PBEsol run on Mo14Rb4N21 [#174], (0001)-oriented surface finished: surface energy = 0.52 J/m2
HSE06 run on Li2Mg3ZrO6 [C2/m] finished: volume = 9.6 Å³/atom
r²SCAN+rVV10 run on orthorhombic VInO4 finished: density = 4.77 g/cm³, energy above competing phases = -57 meV/atom, cohesive energy = 5.48 eV/atom; vs lab value: VInO4 (phase not stated): density 4.61 g/cm³ (crystalline phase)
r2SCAN run on AlFe3Sc2 [#194], (11-20)-oriented surface finished: work function = 3.80 eV
r2SCAN run on ScSr2AsO6 [#225] finished: formation energy = -2.89 eV/atom
r2SCAN run on GaCo3Sc2 [#194], (0001)-oriented surface finished: work function = 3.35 eV
r2SCAN run on HfY2O5 [#62] finished: net magnetic moment = 0.00 μB/atom
r2SCAN run on SrScGaGeO6 [P21/c] finished: bulk modulus = 116 GPa
r²SCAN+rVV10 run on Sb7Te [R-3m] finished: bulk modulus = 26 GPa
r2SCAN run on SnAl2MgN4 [#82], (100)-oriented surface finished: surface energy = 3.03 J/m2
r2SCAN run on NiTe2 [#194] finished: density = 7.15 g/cm³, energy above competing phases = 62 meV/atom, cohesive energy = 3.23 eV/atom, states at Fermi level = 0.54 per eV per atom; vs lab value: NiTe2 (melonite, P-3m1): density 7.73 g/cm³ (natural mineral, composition may vary towards NiTe)
PBEsol run on L21 GaMnNi2 finished: bulk modulus = 183 GPa; vs lab value: bulk modulus 146 GPa (L2_1)
r2SCAN run on MgLaSiPS6 [#146] finished: calculated least direct gap = 2.52 eV
PBE0 run on Ba31O31HBr [#8] finished: net magnetic moment = 0.00 μB/atom
r2SCAN run on InPt4Sm [#216] (remark: 4f moments left out) finished: net magnetic moment = 0.00 μB/atom
r2SCAN run on Ta11O2 [#1] finished: net magnetic moment = 0.00 μB/atom